## gaseous Hf(SMe)4, name: tetrakis(methanethiolato)hafnium
ωB97X-D3(BJ) results
Hf-S distance (center to ligand): 2.405 Å
smallest S-Hf-S angle: 109 degrees
largest S-Hf-S angle: 111 degrees